Q: What does MS2 give for CoNi<sub>2</sub>PtSi<sub>4</sub> (space group #6)?
A: The average DOS within approximately ±0.2 eV of the Fermi level is 0.260 states/eV per atom.